Crystal & Space group & Theory & Result \\
\hline
RbInS2 & I4/mcm & r2SCAN+rVV10 & n(Rb 4p) per atom summed over filled states 6.0; rubidium 4p band centre (filled states only, valence band top at zero) -9.98 eV; n(In 5s) per atom summed over filled states 0.9; indium 5s band centre (filled states only, valence band top at zero) -5.45 eV; n(In 5p) per atom summed over filled states 1.5; n(S 3p) per atom summed over filled states 4.9 \\
C4H5CdN3O6 & P21/c, No. 14 & r2SCAN+rVV10 & n(N 2p) per atom summed over filled states 3.5; nitrogen 2p band centre (filled states only, valence band top at zero) -4.66 eV; n(H 1s) per atom summed over filled states 0.4; hydrogen 1s band centre (filled states only, valence band top at zero) -6.91 eV \\
SrCoIrAs2 & I-4m2, No. 119 & DFT-r2SCAN & n(Co 3d) per atom summed over filled states 7.9; centre of gravity of the occupied Co 3d states with respect to the Fermi energy -2.15 eV; n(Ir 5d) per atom summed over filled states 8.0; centre of gravity of the occupied Ir 5d states with respect to the Fermi energy -3.43 eV; n(As 4s) per atom summed over filled states 1.7; centre of gravity of the occupied As 4s states with respect to the Fermi energy -12.05 eV \\
ZnSeO4 (zinc selenate) & Cmcm, No. 63 & DFT-r2SCAN & n(Zn 3d) per atom summed over filled states 9.9; zinc 3d band centre (filled states only, valence band top at zero) -4.06 eV; n(Se 4p) per atom summed over filled states 1.4; selenium 4p band centre (filled states only, valence band top at zero) -5.78 eV; n(O 2p) per atom summed over filled states 5.0; oxygen 2p band centre (filled states only, valence band top at zero) -2.75 eV \\
La6In2ON & Fm-3m & r2SCAN+rVV10 & n(La 5d) per atom summed over filled states 1.9; centre of gravity of the occupied La 5d states with respect to the Fermi energy -1.76 eV; n(La 4f) per atom summed over filled states 0.1; centre of gravity of the occupied La 4f states with respect to the Fermi energy -2.12 eV; n(In 5s) per atom summed over filled states 1.2; centre of gravity of the occupied In 5s states with respect to the Fermi energy -5.24 eV \\
NbBi & Pmma, No. 51 & r2SCAN+rVV10 & n(Nb 4d) per atom summed over filled states 4.3; centre of gravity of the occupied Nb 4d states with respect to the Fermi energy -2.09 eV; n(Bi 6s) per atom summed over filled states 1.8; centre of gravity of the occupied Bi 6s states with respect to the Fermi energy -10.90 eV; n(Bi 6p) per atom summed over filled states 3.2; centre of gravity of the occupied Bi 6p states with respect to the Fermi energy -2.83 eV \\
ZrPtGa & P-62c, No. 190 & DFT-r2SCAN & n(Ga 4p) per atom summed over filled states 2.4; centre of gravity of the occupied Ga 4p states with respect to the Fermi energy -3.22 eV \\
Cu3Ag & C2/m, No. 12 & DFT-r2SCAN & n(Cu 3d) per atom summed over filled states 9.8; centre of gravity of the occupied Cu 3d states with respect to the Fermi energy -2.83 eV; n(Ag 4d) per atom summed over filled states 9.8; centre of gravity of the occupied Ag 4d states with respect to the Fermi energy -5.24 eV \\
BaScSe3 & C2/m, No. 12 & r2SCAN+rVV10 & n(Ba 5p) per atom summed over filled states 6.0; barium 5p band centre (filled states only, valence band top at zero) -12.44 eV; n(Sc 3d) per atom summed over filled states 1.7; n(Se 4p) per atom summed over filled states 4.9; selenium 4p band centre (filled states only, valence band top at zero) -1.85 eV \\
RbSc5Te8 & C2/m & r2SCAN+rVV10 & n(Te 5p) per atom summed over filled states 4.7; tellurium 5p band centre (filled states only, valence band top at zero) -2.41 eV \\
La6Pt4Bi & Cmcm & DFT-r2SCAN & n(Bi 6s) per atom summed over filled states 1.6; centre of gravity of the occupied Bi 6s states with respect to the Fermi energy -10.76 eV; n(Bi 6p) per atom summed over filled states 3.7; centre of gravity of the occupied Bi 6p states with respect to the Fermi energy -2.22 eV \\
ScZrNiCu & Amm2 & DFT-r2SCAN & n(Sc 3d) per atom summed over filled states 1.9; centre of gravity of the occupied Sc 3d states with respect to the Fermi energy -1.87 eV; n(Zr 4d) per atom summed over filled states 3.2; centre of gravity of the occupied Zr 4d states with respect to the Fermi energy -2.05 eV; n(Ni 3d) per atom summed over filled states 8.8; centre of gravity of the occupied Ni 3d states with respect to the Fermi energy -2.22 eV \\